First-principles data

| Compound | System | Method | Remark | Result |
|---|---|---|---|---|
| (La, Sc) co-substituted perovskite BaTiO3 (1 La on Ba sites and 1 Sc on Ti sites per 8 formula units) | SQS, no configurational averaging, zero stress, space group: R3m | r2SCAN+rVV10 | not checked against measurements | effective coordination number of La 11.0; largest displacement of La from its ideal site 0.20 Å; mean bond length of Ti 1.950 Å; shortest bond of Ti 1.872 Å; effective coordination number of Ti 5.3; largest displacement of Ti from its ideal site 0.19 Å |
| tetragonal P42/nmc Hf0.5Zr0.5O2 co-doped with La on 3.12% of cation sites and H on 1.56% of anion sites | 0 GPa, Zr16Hf15LaO63H quasirandom supercell, single configuration | r2SCAN+rVV10 | - | effective coordination number of La 7.6; mean bond length of La 2.372 Å; effective coordination number of Hf 6.5; mean bond length of Hf 2.135 Å; effective coordination number of Zr 6.6; mean bond length of Zr 2.149 Å |